Q: What does transition-state theory on ωB97M-V//r²SCAN+rVV10 give for the reaction O-H* + O-Fe(iPr-amd)* → (O)2Fe* + HiPr-amd (later ligand exchange; following O-H* + Fe(iPr-amd)2 → O-Fe(iPr-amd)* + HiPr-amd; the grafted Fe is bonded to one O of the surface; iPr-amd = N,N'-diisopropylacetamidinato) on amorphous SiO2 with 4.1 OH/nm² (1.45 nm² cell) (remark: r2SCAN+rVV10 missed its lab check on barriers; a lower path may exist; may be largely strain; one patch of a glass that a learned potential made; the products lie above the transition state)?
A: The log10 of the rate constant of crossing the barrier in s⁻¹ (100 °C) is 11.1, the log10 of the rate constant of crossing the barrier in s⁻¹ (200 °C) is 11.4, the log10 of the rate constant of crossing the barrier in s⁻¹ (300 °C) is 11.6 and the log10 of the rate constant of crossing the barrier in s⁻¹ (400 °C) is 11.8.